Simulation summary

Al on In's site with added H near the interface of amorphous HfO2 on amorphous In2O3, 3.0 Å into the amorphous In2O3 from interface 1; HISS (remark: one site in one model; the same calculation in HSE06 missed its lab check); transition level above valence band of amorphous In2O3 (+3/+1): 1.94 eV